formula, symmetry, theory, remark, highest zone-center phonon frequency [cm⁻¹]
Au3Ag6Sn2Bi, No. 156, PET-OMat-S (machine-learned potential), without LO-TO splitting, 127